r2SCAN+rVV10 gives a (103)-oriented surface of Al₂MgP₄Si in I4̄2m an E_surf of 1.17 J/m^2.
DFT-HSE06 predicts that Bi₃NbO₇ in P1̄ has a computed VBM–CBM gap of 3.58 eV.
DFT-r2SCAN predicts that BeTeZr in P3̄m1 has a K0 of 43 GPa.
a thermal average over PBEsol's bands (fitted to HSE06's, with spin-orbit coupling) gives half-Heusler PtSnZr (carriers: holes) a conductivity effective mass of holes from the HSE06 band structure of 0.804 mₑ.
DFT-r2SCAN gives ScNb₂MoC₃H in P3m1 a ΔEf of -0.48 eV/atom.
r2SCAN+rVV10 gives S₈SrTiTl₅V in P2 a K0 of 32 GPa.
r2SCAN+U predicts that KMgO₁₂Pb₂V₃Zn in I4₁/a (temperature: 300) has a largest eigenvalue of κ_lat (r2SCAN+U, phonon BTE, T = 300 K) of 0.94 W/(m K), an average lattice thermal conductivity of the isotopically pure crystal at 300 K (BTE, r2SCAN+U) of 0.91 W/(m K), a relative weight of four-phonon processes in the scattering of heat-conducting phonons at 300 K (r2SCAN+U Boltzmann transport) of 19.6 %, a phonon mean free path at 50% cumulative lattice thermal conductivity at 300 K (BTE, r2SCAN+U) of 1.1 nm, a BTE-calculated LTC along the a axis at 300 K using r2SCAN+U of 0.94 W/(m K) and a κ_lat,b (300 K, BTE, r²SCAN+U) of 0.94 W/(m K).
DFT-r2SCAN gives Mg2ZnGa in I4/mcm a density of 4.16 g/cm3, a decomposition energy ΔEd (compound minus competing phases) of 67 meV/atom, an atomisation energy per atom of 2.03 eV/atom and a total density of states (TDOS) at EF of 0.36 per eV per atom.
r2SCAN, from the optical spectrum predicts that SSiY in P4/nmm has a Drude plasma frequency of 5.21 eV.
DFT-HSE06 gives CdNPU in P4/nmm a computed VBM–CBM gap of 0.51 eV.
r2SCAN+rVV10 predicts that Cr₃FeO₁₂Tb₄ in P2₁/c has a density of 7.88 g/cm3 and a decomposition energy ΔEd (compound minus competing phases) of 1 meV/atom.
DFT-PBEsol predicts that Nd2BeO3 in Immm has a ΔEf of -2.70 eV/atom.
DFT-PBEsol predicts that a (101̄0)-oriented surface of Bi₃CuLa₅ in P6₃/mcm has a work function of 3.54 eV.
DFT-HSE06 predicts that BeO₅Si₂ in Ccc2 has a computed VBM–CBM gap of 7.65 eV.
an independent-particle absorption spectrum (r2SCAN+rVV10, shifted to HSE06's gap) predicts that S₄Sc₂Sr in Pnma has a computed energy of the absorption threshold above the fundamental gap of 0.61 eV, a birefringence at a wavelength of 589 nm of 0.101 and an optical constant n at 589 nm of 2.69.
r2SCAN+U gives CoMg₃₀O₃₂Ti in P4/mmm a K0 of 167 GPa.
DFT-r2SCAN predicts that Al2SnO5 in C2/c (temperature: 300, grain: 20) has a κL along the highest-κ direction at 300 K (r2SCAN, BTE) of 14.30 W/(m K), an average lattice thermal conductivity κL at 300 K without isotope scattering (Boltzmann transport equation, r2SCAN) of 13.10 W/(m K), a 4ph scattering rate Γ_4ph normalised by the total rate for heat-carrying modes at 300 K (BTE with r2SCAN force constants) of 3.1 %, a Λ at κ_cum/κL = 0.5 (r2SCAN phonon BTE, 300 K) of 50.5 nm, a lattice thermal conductivity along the a axis at 300 K from the Boltzmann transport equation with r2SCAN of 12.06 W/(m K) and a lattice thermal cond. κ_latt ∥ b (T = 300 K, r2SCAN, Boltzmann eq.) of 12.31 W/(m K).
DFT-PBEsol predicts that InPaPb₂S₆ in P2₁/c has a modulus of elasticity in shear of 22 GPa and a Young's modulus of 59 GPa.
DFT-r2SCAN gives Al₃Li₂O₆Pt in P6₃/mmc a net magnetization of 0.00 μB/atom.
DFT-r2SCAN predicts that LuNbO3 in Amm2 has a computed Kane parameter Ep for the transition across the lowest direct bandgap of 1.16 eV.
r2SCAN+rVV10 gives AsGeInSn in Pmn2₁ a volume per atom of 28.3 Å³/atom.
r2SCAN, with HSE06's ε∞ predicts that NbO₄V in I4₁md has a highest Γ-point phonon frequency including LO–TO splitting of 856 cm^-1 and a highest principal index of refraction of 2.41.
DFT-r2SCAN gives Ca6Sn2NH in Fm-3m (temperature: 300) a lattice thermal conductivity along the c axis at 300 K (BTE, r2SCAN) of 3.79 W/(m K).
DFT-HSE06 predicts that Ag₂CuS₄Sb in I4̄2m has a computed lowest direct bandgap of 0.96 eV, a computed band-gap energy (incl. SOC) of 0.94 eV, a density of 4.82 g/cm3 and a decomposition energy ΔEd (compound minus competing phases) of 25 meV/atom.